Computed values

## ordered Ga₀.₅Al₀.₅As₀.₅Sb₀.₅ (space group Pmm2, #25), neutral vacant antimony site (next to 2 Al and 4 Ga), 24-atom cell
PBEsol results
density of states within about 0.4 eV of the Fermi level: 0.415 states/eV per atom

## ordered Hf₀.₅Ti₀.₅Al (space group P4/mmm, #123), neutral aluminum-on-titanium antisite defect, 32-atom cell
r²SCAN results
density of states within about 0.4 eV of the Fermi level: 0.676 states/eV per atom

## Ta₂RhAl₃ (space group P6₃/mmc, #194), hafnium-on-tantalum substitution, 1 in 12
HSEsol results
density of states within about 0.4 eV of the Fermi level: 0.455 states/eV per atom

## Sr₂AgGe₂ (space group C2/m, #12), neutral vacant silver site, 30-atom cell
HSEsol results
density of states within about 0.4 eV of the Fermi level: 0.361 states/eV per atom

## PtAuAgZn (space group P4mm, #99), manganese-on-platinum substitution, 1 in 8
PBEsol results
density of states within about 0.4 eV of the Fermi level: 0.315 states/eV per atom
spin polarisation near the Fermi level: -9.36 %
net spin moment of the cell: 4.082 μB
largest spin moment on one atom: 3.829 μB

## CaZnGe (space group P6₃/mmc, #194), aluminum-on-zinc substitution, 1 in 8
PBEsol results
density of states within about 0.4 eV of the Fermi level: 0.319 states/eV per atom

## CaHfIr (space group P4/nmm, #129)
LDA results
density of states within about 0.4 eV of the Fermi level: 0.886 states/eV per atom

## ScPd₂Zn₃ (space group P6/mmm, #191), platinum-on-palladium substitution, 8.33% Pt
r²SCAN results
density of states within about 0.4 eV of the Fermi level: 0.511 states/eV per atom

## Fe13Ga3 (space group Amm2), Zn substituting for Ga (next to 12 Fe and 2 Ga), 1 in 6
r²SCAN results
density of states within about 0.4 eV of the Fermi level: 0.504 states/eV per atom
spin polarisation near the Fermi level: -36.70 %
net spin moment of the cell: 67.96 μB
largest spin moment on one atom: 2.796 μB

## Y2HfP3 (space group P-3m1)
HSE06 results
density of states within about 0.4 eV of the Fermi level: 0.197 states/eV per atom

## hcp ruthenium, substitutional vanadium, 6.25% V
r²SCAN results
density of states within about 0.4 eV of the Fermi level: 0.797 states/eV per atom

## BaSrSi₃ (space group Amm2, #38)
HSE12s results
density of states within about 0.4 eV of the Fermi level: 0.404 states/eV per atom

## MnP-type zirconium monotelluride
optB86b-vdW results
density of states within about 0.4 eV of the Fermi level: 0.491 states/eV per atom

## ordered Ta₀.₇₅Nb₀.₂₅P (space group Pmm2, #25), neutral vacant phosphorus site (site 1 of 4), 32-atom cell
GAM results
density of states within about 0.4 eV of the Fermi level: 0.290 states/eV per atom

## ZrNb₂Si₂C₅ (space group P3m1, #156), phosphorus-on-silicon substitution (site 2 of 2), 1 in 8
PBEsol results
density of states within about 0.4 eV of the Fermi level: 0.318 states/eV per atom

## NbCo₃Ni₃Al (space group Amm2, #38), gallium-on-aluminum substitution, 1 in 4
PBEsol results
density of states within about 0.4 eV of the Fermi level: 1.041 states/eV per atom
spin polarisation near the Fermi level: -33.08 %
net spin moment of the cell: 10.29 μB
largest spin moment on one atom: 0.849 μB

## MgInAl (space group I4mm), neutral In vacancy, 27-atom cell
r²SCAN+D3(BJ) results
density of states within about 0.4 eV of the Fermi level: 0.421 states/eV per atom

## Fe6CoPd3Ni2 (space group P4mm)
r²SCAN results
density of states within about 0.4 eV of the Fermi level: 0.662 states/eV per atom
spin polarisation near the Fermi level: -62.20 %
largest spin moment on one atom: 3.248 μB

## RhAg₆Au₂ (space group Immm, #71)
PBEsol results
density of states within about 0.4 eV of the Fermi level: 0.464 states/eV per atom
energy of mixing from RhAu8 and RhAg8 in the I4/mmm structure: -31.95 meV/atom

## Y₃Fe₂Ge₇ (space group P2/m, #10), antimony-on-germanium substitution (site 4 of 4), 1 in 14
HSE06 results
remark: doubtful: the average over energy may be far from the value at the Fermi level itself, and can even change the other way
density of states within about 0.4 eV of the Fermi level: 0.432 states/eV per atom

## Sc6O (space group P-31m), neutral Sc vacancy, 28-atom cell
HISS results
density of states within about 0.4 eV of the Fermi level: 0.997 states/eV per atom

## γ′-TaCo₃, silver-on-cobalt substitution, 1 in 24
optB86b-vdW results
density of states within about 0.4 eV of the Fermi level: 1.037 states/eV per atom

## ScV₄Al₈ (space group I4/mmm, #139), silicon-on-aluminum substitution (10-fold site), 1 in 16
TM results
density of states within about 0.4 eV of the Fermi level: 0.649 states/eV per atom

## anti-CdCl2-type diyttrium carbide, neutral vacant carbon site, 36-atom cell
PBEsol results
density of states within about 0.4 eV of the Fermi level: 0.872 states/eV per atom